Simulation summary

At the vdW-DF-C09 level, a (11-20)-oriented surface of HfMoN2 in P-6m2, #187 (7.4 Å film) shows a computed band gap E_g of 0.0 eV.